Simulation summary

crystal  space group  system  theory  remark  result  observed
Fr4BiAsP4  Fmm2  -  AM05  doubtful: it includes the strain energy of another functional's geometry  energy of mixing from Fr2AsP2 and Fr2BiP2 in the Fmmm structure 1.812 meV/atom  -
cubic Sn6SiS8  F-43m  -  rVV10  -  volume 31.4 Å³/atom  -
Ba4HfGe3O12  P4/mmm  -  PBEsol  -  mean electron effective mass 0.30 m_e  -
orthorhombic Ti3Zn2Cd  Cmmm  -  r2SCAN  -  formation energy -0.17 eV/atom  -
MgZrRuRh  F-43m  -  PBEsol  -  elastic constant C44 73.71 GPa; Drude plasma energy (mean over directions) 5.345 eV; resistivity times mean free path, ρλ (mean over directions) 9.581 10⁻¹⁶ Ω m²; Poisson's ratio (Hill average) 0.306; longitudinal speed of sound in a polycrystal 5.616 km/s; transverse speed of sound in a polycrystal 2.968 km/s  -
rhombohedral Ba2PtSe  R-3m  -  r2SCAN  without LO-TO splitting  highest zone-center phonon frequency 124 cm-1  -
HfPt2In  P4/mmm  -  r2SCAN  -  formation energy -0.88 eV/atom  -
TiAgSn  P63/mmc  -  HSE06  -  density of states within about 0.2 eV of the Fermi level 0.558 states/eV per atom  -
rhombohedral ordered Ge0.375Si0.625  R3m  -1.6% uniaxial strain along [0001]  optPBE-vdW  -  calculated band gap 0.58 eV  -
alpha-B  -  +1.2% biaxial strain in the (0001) plane  r2SCAN  -  static dielectric constant 9.2  unstrained B (β-rhombohedral, R-3m): static permittivity 10.6
monoclinic InAl2GaBAs5  Cm  +3% biaxial strain in the (001) plane  r2SCAN  -  lowest optical phonon at the zone centre (negative if imaginary) 59.95 cm⁻¹  -
hexagonal CdSe  -  -  r2SCAN  -  highest zone-centre vibration of the computed cell 190.9 cm⁻¹  -
MgCdHgZnS4  Pm  -  PBEsol  doubtful  static dielectric constant 10.7  -
L12 FePt3  Pm-3m  +1.5% uniaxial strain along [110]  mBEEF  not the ground state  net magnetic moment 1.11 μB/atom  unstrained FePt3 (disordered, Fm-3m): saturation moment per atom 1 μB (disordered by plastic deformation, 24.9 at.% Fe)
MgHg2ZnSe4  P-42m  -  HSE06  -  volume 27.0 Å³/atom  -
ScPt8  I4/mmm  -  PBEsol  -  calculated band gap 0.00 eV  -